{"compound": "YCI", "space_group": "C2/m", "system": "sheet, 1 layer", "method": "DFT-LDA", "cleavage energy [J/m2]": 0.13}
{"compound": "rock-salt YN", "space_group": "Fm-3m", "system": "(001) surface, 7.3 Å film", "method": "GGA-PBEsol", "surface energy [J/m2]": 1.14}
{"compound": "MnFeNi2", "space_group": "Pmmm", "method": "MEAM (force field)", "shear modulus (Hill average) [GPa]": 69.28, "Young's modulus (Hill average) [GPa]": 183.4, "Poisson's ratio (Hill average)": 0.324, "longitudinal speed of sound in a polycrystal [km/s]": 5.706, "transverse speed of sound in a polycrystal [km/s]": 2.913, "elastic Debye temperature [K]": 429.2}
{"compound": "(11-20) AlBN2 surface", "space_group": "#156", "system": "slab thickness = 5.7 Å", "method": "GGA-PBE", "ionization energy [eV]": 5.25}
{"compound": "In3AlGaAs5", "space_group": "Cm", "method": "PET-OMat-S+D3(BJ) (machine-learned potential)", "volume [Å³/atom]": 26.1}
{"compound": "(010) eta2-AlCu surface", "space_group": "#12", "system": "slab thickness = 6.0 Å", "method": "r²SCAN", "surface energy [J/m2]": 1.42}
{"compound": "alpha-PbO", "system": "isolated sheet, 3L", "method": "rev-vdW-DF2", "mean distance to the nearest neighbour [Å]": 2.339, "height between the outermost atoms [Å]": 12.72, "mean spacing of the layers [Å]": 5.159}
{"compound": "Ta2WPtGe4", "space_group": "Pm", "method": "GGA-PBE", "density of states within about 0.4 eV of the Fermi level [states/eV per atom]": 0.635}
{"compound": "KCu4Se3", "space_group": "#123", "method": "r²SCAN", "density of states within about 0.4 eV of the Fermi level [states/eV per atom]": 0.474}
{"compound": "Ag6AsPS6", "space_group": "#146", "method": "GGA-PBEsol", "density [g/cm³]": 5.522, "mean distance to the nearest neighbour [Å]": 2.310, "lattice constant a [Å]": 10.58, "lattice constant c [Å]": 8.805, "mean distance from As to its 3 nearest neighbours [Å]": 2.298, "mean distance from P to its 3 nearest neighbours [Å]": 2.156}
{"compound": "(11-20) 2H-GaSb surface", "system": "slab thickness = 8.6 Å", "method": "SevenNet-l3i5 (machine-learned potential)", "surface energy [J/m2]": 0.39}
{"compound": "2H-WTe2", "system": "isolated sheet, 3L", "method": "RPBE", "ionization energy [eV]": 4.43}
{"compound": "PtGe2", "space_group": "#58", "method": "rSCAN", "density of states within about 0.2 eV of the Fermi level [states/eV per atom]": 0.332}
{"compound": "beta-Sn3N4", "space_group": "P63/m", "system": "(0001) surface, 8.7 Å film", "method": "r²SCAN", "electron affinity [eV]": 5.58}
{"compound": "CaAlAs", "space_group": "P3m1", "method": "GGA-PBEsol", "lattice constant a [Å]": 3.961, "lattice constant c [Å]": 5.282, "density [g/cm³]": 3.285, "mean distance to the nearest neighbour [Å]": 2.676, "shortest distance between two atoms [Å]": 2.540}
{"compound": "Hf4PtCd", "space_group": "C2/m", "method": "PET-OMat-S (machine-learned potential)", "energy of formation [eV/atom]": -0.38}
{"compound": "(0001) hcp Cd surface", "system": "slab thickness = 15.9 Å", "method": "PW91", "density of states within about 0.2 eV of the Fermi level [states/eV per atom]": 0.234}
{"compound": "(100) Na4ZrCO6 surface", "space_group": "#5", "system": "slab thickness = 14.0 Å", "method": "DFT-LDA", "electron affinity [eV]": 1.81}
{"compound": "(0001) corundum-type Rh2O3 surface", "system": "slab thickness = 9.2 Å", "method": "GGA-PBE", "computed smallest direct gap [eV]": 0.462, "experimental value": "bulk Rh2O3 (III, Pbca): band gap = 1.2 eV"}
{"compound": "(010) monoclinic KO3Cl surface", "system": "slab thickness = 11.2 Å", "method": "optB86b-vdW", "ionization energy [eV]": 6.89}
{"compound": "(100) HfNbNO3 surface", "space_group": "#4", "system": "slab thickness = 9.9 Å", "method": "r²SCAN", "mean distance to the nearest neighbour [Å]": 1.975, "distance between the film's outermost nuclei [Å]": 9.226, "shortest distance between two atoms [Å]": 1.845}
{"compound": "As2Te3", "space_group": "#12", "system": "isolated sheet, 1L", "method": "PET-OMat-S+D3(BJ) (machine-learned potential)", "cleavage energy [J/m2]": 0.55}
{"compound": "WS2", "space_group": "#194", "method": "GGA-PBE", "computed widest gap near the Fermi level [eV]": 0.901, "computed gap between filled and empty levels [eV]": 0.901, "experimental value": "band gap = 1.35 eV (layer-type)"}
{"compound": "BaSrCa4F12", "space_group": "#12", "method": "DFT-LDA", "remark": "doubtful", "hole mass (harmonic mean over directions) [m_e]": 2.422}